Simulation summary

Formula; System; Method; Remark; Energy change on adsorption of the intact molecule (negative if bound) [eV]
SiOCH model surface of methylated a-SiO2 (2.8 Si-CH3/nm², 1.4 OH/nm²); "H2 adsorbed on a full inhibitor layer of butylphosphonic acid (bound by BuPO3H2 + OH* → PC4H10O3* + H2O; 0.7 per nm²), 1.45 nm² cell"; HSE06-D3(BJ)//r2SCAN+rVV10; "r2SCAN+rVV10 missed its lab check on layers' densities and losses; one patch of a glass that a learned potential made; the slab may have a lower form"; -0.11
amorphous Si3N4 with 4.3×10¹⁴ cm⁻² NH2 and 4.3×10¹⁴ cm⁻² NH; "HfCl4 adsorbed on a full inhibitor layer of benzotriazole (bound by benzotriazole + NH2* → C6H4N3* + NH3; 3.4 per nm²), 1.16 nm² cell"; HSE06-D3(BJ)//r2SCAN+rVV10; "not checked against measurements; one patch of a glass that a learned potential made; the slab has a lower form"; -0.77
clean Ru(0001) surface; "dicarbonyl(cyclopentadienyl)(ethyl)ruthenium adsorbed on a full inhibitor layer of (dimethylamino)trimethylsilane (bound by SiMe3(NMe2) → SiC5H14N* + ½ H2; 1.9 per nm²), less one molecule per cell,, 1.57 nm² cell"; r2SCAN+rVV10; not checked against measurements; -3.27
bare Cu(111); "tetrakis(dimethylamido)hafnium adsorbed on a full inhibitor layer of HCOOH (bound by HCOOH → CHO2* + ½ H2; 6.7 per nm²), less one molecule per cell,, 1.48 nm² cell"; r2SCAN+rVV10; "not checked against measurements; the inhibitors move aside, over an unknown barrier"; -1.44
m-ZrO2(-111) hydroxylated with 4.5 bridging OH nm⁻²; "MoO2Cl2 adsorbed on a full inhibitor layer of (dimethylamino)trimethylsilane (bound by SiMe3(NMe2) + H* → SiC3H9* + C2H7N; 3.0 per nm²), 1.33 nm² cell"; ωB97M-V//r2SCAN+rVV10; not checked against measurements; -0.31
clean TiN(100) surface; MoO2Br2 adsorbed, 1.16 nm² cell; RPBE//r2SCAN+rVV10; not checked against measurements; -2.40
amorphous MoO3 with 4.1 OH/nm² (model of the native oxide on Mo); "HfCl4 adsorbed on a full inhibitor layer of acetylacetone (enol) (bound by Hacac + OH* → C5H7O2* + H2O; 4.1 per nm²), less one molecule per cell,, 1.46 nm² cell"; rev-vdW-DF2//r2SCAN+rVV10; "not checked against measurements; a better pose may have been missed; one patch of a glass that a learned potential made; the inhibitor has turned some surface atoms into loose molecules, and may etch; the reference layer relaxed to a lower form"; -0.85
bare W(110); "WCl5 adsorbed on a full inhibitor layer of (dimethylamino)trimethylsilane (bound by SiMe3(NMe2) → SiC5H14N* + ½ H2; 2.0 per nm²), less one molecule per cell,, 1.48 nm² cell"; optB88-vdW//r2SCAN+rVV10; not checked against measurements; -6.19
a-HfO2 with a surface OH coverage of 6.7 per nm²; "(cyclopentadienyl)tris(dimethylamido)hafnium adsorbed on a full inhibitor layer of acetic acid (bound by AcOH + OH* → C2H3O2* + H2O; 6.7 per nm²), 1.19 nm² cell"; rev-vdW-DF2//r2SCAN+rVV10; "not checked against measurements; one patch of a glass that a learned potential made"; -0.80
clean Mo(110) surface; butanethiol adsorbed, 1.12 nm² cell; r2SCAN+rVV10; -; -2.05
bare NiAl(110); "MoCl5 adsorbed on a full inhibitor layer of aniline (bound by aniline → C6H6N* + ½ H2; 4.3 per nm²), 0.92 nm² cell"; rev-vdW-DF2//r2SCAN+rVV10; "not checked against measurements; the adsorbed precursor is ionized, so this holds only at about one per cell"; -0.75
clean Pt(111) surface; "tetrakis(dimethylamido)hafnium adsorbed on a full inhibitor layer of (dimethylamino)trimethylsilane (bound by SiMe3(NMe2) → SiC5H14N* + ½ H2; 1.8 per nm²), 1.67 nm² cell"; rev-vdW-DF2//r2SCAN+rVV10; not checked against measurements; -0.62
a-Al2O3 with a surface OH coverage of 7.2 per nm²; "tricarbonyl(cycloheptatriene)molybdenum adsorbed on a full inhibitor layer of acetic acid (bound by AcOH + OH* → C2H3O2* + H2O; 5.4 per nm²), 1.11 nm² cell"; HSE06-D3(BJ)//r2SCAN+rVV10; "not checked against measurements; one patch of a glass that a learned potential made; the reference layer relaxed to a lower form; the slab has a lower form"; -0.72
bare C54-TiSi2(001); tricarbonyl(trimethylenemethane)ruthenium adsorbed, 1.57 nm² cell; rev-vdW-DF2//r2SCAN+rVV10; "not checked against measurements; the slab has a lower form"; -2.72
a-TiO2 with a surface OH coverage of 4.1 per nm²; RuO4 adsorbed, 1.46 nm² cell; optB88-vdW//r2SCAN+rVV10; "not checked against measurements; one patch of a glass that a learned potential made"; -0.60
clean Rh(111) surface; aniline adsorbed, 0.99 nm² cell; r2SCAN+rVV10; r2SCAN+rVV10's magnetism here may be an artefact; -3.25